DFT results

Within HSE06@PBE, an atomically thin sheet of monoclinic Bi3SbTe6 (No. 8) (2-layer slab) is found to have a VBM depth below vacuum of 5.0 eV. The (11-20) facet of trigonal ordered In0.5Ga0.5As0.5Sb0.5 (No. 156) (slab thickness = 8.6 Å) was studied in PBEsol, where its VBM depth below vacuum equals 4.9 eV. The (010) surface of monoclinic Cu2GeS3 (Cc) (16.7 Å film) was studied in PW91, where its VBM depth below vacuum equals 5.1 eV. Within PBEsol+D3(BJ), a sheet of Bi2SSeTe (R3m) (3 layers) (remark: doubtful) is found to have a VBM depth below vacuum of 5.0 eV.